Cu4HfS3 in P-43m; HSE06; theoretical band gap E$_g$: 0.9 eV